First-principles data

We ran WC on Ge1 Sc2 Se2 Te2 (Imm2) and found that its mean atomic volume is 25.8 Å³/atom.
When MgZn4CdO6 (P3m1) (+0.8% biaxial strain in the (0001) plane) is calculated with PET-OMAD-S+D3(BJ) (machine-learned potential), the mean atomic volume is 12.3 Å³/atom.